DFT results

Formula  Space group  Functional  Remark  Result
BeCd₄Te₅  R3m  DFT (r2SCAN)  -  formation energy per atom -0.49 eV/atom
Au₂CuNiSn₂  Immm  hybrid DFT (HSE06)  without LO-TO splitting  highest-frequency Γ mode without LO–TO splitting 188 1/cm